First-principles data

SCAN+rVV10 gives YZn2Ge (space group P4/mmm) (+1.6% biaxial strain in the (001) plane) an electronic density of states near the Fermi level (within about 0.2 eV) of 0.271 states/eV per atom, an average Fermi velocity of 9.625 10⁵ m/s, a strain energy per atom of 4.686 meV/atom and an average in-plane stress (tensile positive) of 2.659 GPa.

TM predicts that W₃MoRu₂ (space group P4/mmm) has an electronic density of states near the Fermi level (within about 0.2 eV) of 1.166 states/eV per atom.

PBEsol+SOC gives Ag₄SnSb (space group P4/mmm) (+1.5% biaxial (110) strain at constant perpendicular cell length) an electronic density of states near the Fermi level (within about 0.2 eV) of 0.342 states/eV per atom.

HSE12s predicts that cubic perovskite BaMoO3 (space group Pm-3m) (-0.5% uniaxial strain along [001]) has an electronic density of states near the Fermi level (within about 0.2 eV) of 0.327 states/eV per atom, a strain energy per atom of -0.125 meV/atom and a uniaxial stress (tension positive) of 0.055 GPa.